formula, space group, method, result
C22H16Cd2N6O8, "P-1, No. 2", r2SCAN+rVV10, electron m* at 7° relative to the a axis 5.3 mₑ; effective electron mass at 9° to the b* axis 12 mₑ; electron m* at 7° relative to the a–b plane normal 28 mₑ
EuCuTeO6, "P-31c, No. 163", DFT (r2SCAN), ab-plane effective electron mass 17 mₑ; c-axis electron effective mass 14 mₑ
AgZnF3, R-3, DFT (r2SCAN), ab-plane effective electron mass 0.49 mₑ; c-axis electron effective mass 0.46 mₑ
K6V3Cl14, "P3, No. 143", r2SCAN+U+rVV10, ab-plane effective electron mass 14 mₑ; c-axis electron effective mass 1.3 mₑ
Ag2HgSiSeS3, "Cm, No. 8", DFT (r2SCAN), electron m* at 3° relative to the a axis 0.16 mₑ; me* along b 0.19 mₑ; electron m* at 3° relative to the a–b plane normal 0.26 mₑ
K2CaPu3O12, "C2/m, No. 12", DFT (r2SCAN), me* along b 2.5 mₑ; electron m* at 11° relative to the a axis 16 mₑ
WSi2O6, "C2/c, No. 15", r2SCAN+U, c-axis electron effective mass 7.8 mₑ; me* along b 15 mₑ
NaSr3TaO6, "R-3c, No. 167", DFT (r2SCAN), ab-plane effective electron mass 1.4 mₑ; c-axis electron effective mass 0.90 mₑ
K2PdSe2, Immm, r2SCAN+rVV10, conduction-band effective mass along a 0.35 mₑ; me* along b 0.44 mₑ; c-axis electron effective mass 19 mₑ
Pd2Te3, "Pmmn, No. 59", r2SCAN+rVV10, c-axis electron effective mass 0.37 mₑ; conduction-band effective mass along a 0.52 mₑ; me* along b 0.53 mₑ
CaRhRuO6, "P-31c, No. 163", DFT (r2SCAN), ab-plane effective electron mass 1.5 mₑ; c-axis electron effective mass 28 mₑ
TlZnSbF6, "P3, No. 143", DFT (r2SCAN), ab-plane effective electron mass 0.86 mₑ; c-axis electron effective mass 0.90 mₑ
Cs2NaGa3F12, "R-3m, No. 166", DFT (r2SCAN), ab-plane effective electron mass 0.52 mₑ; c-axis electron effective mass 0.59 mₑ
Na4PbO4, "P-1, No. 2", DFT (r2SCAN), effective electron mass at 19° to the c direction 0.43 mₑ; effective mass mn* for electrons 9° away from [1−10] 0.45 mₑ; effective mass mn* for electrons 17° away from [11−1] 0.48 mₑ
YAg2F6, "C2/m, No. 12", DFT (r2SCAN), electron effective mass m* along a direction tilted 2° from the reciprocal axis a* 7.3 mₑ
TlTaSBr4, "C2, No. 5", r2SCAN+rVV10, c-axis electron effective mass 0.56 mₑ; me* along b 5.0 mₑ; electron effective mass perpendicular to the bc plane 15 mₑ
C16H26NiO2S4, "P-1, No. 2", r2SCAN+rVV10, electron m* at 6° relative to the a axis 6.0 mₑ; effective mass mn* for electrons 17° away from [111] 20 mₑ
Bi2MnF8, "C2/m, No. 12", r2SCAN+U, me* along b 0.66 mₑ; electron m* at 3° relative to the a–b plane normal 0.67 mₑ; electron m* at 3° relative to the a axis 1.6 mₑ
CsCrUO6(OH)·H2O, P21/c, DFT (r2SCAN), me* along b 4.1 mₑ; c-axis electron effective mass 11 mₑ
TlPdI2Br6, "P1, No. 1", r2SCAN+rVV10, electron m* at 8° relative to the a–b plane normal 0.91 mₑ; effective mass mn* for electrons 17° away from [1−10] 2.3 mₑ; effective mass of electrons at an angle of 18° to the crystallographic b axis 5.5 mₑ
ScInTeO6, "P-31c, No. 163", DFT (r2SCAN), ab-plane effective electron mass 0.37 mₑ; c-axis electron effective mass 0.38 mₑ
NaMnPaN3, "C2/m, No. 12", DFT (r2SCAN), c-axis electron effective mass 1.0 mₑ; me* along b 2.0 mₑ; electron effective mass perpendicular to the bc plane 26 mₑ
YNiF5, "C2/c, No. 15", r2SCAN+U, me* along b 5.0 mₑ
Cu3Ga3Te4Se2, "C2, No. 5", r2SCAN+rVV10, effective mass mn* for electrons 28° away from [10−1] 0.086 mₑ; electron m* at 37° relative to the a–b plane normal 0.095 mₑ; me* along b 0.097 mₑ